DFT (PBE) gives rhombohedral InP₂Tl (R3m) (-1% (112̄0) biaxial strain) (remark: without LO-TO splitting) a top zone-centre optical mode of 306 cm-1.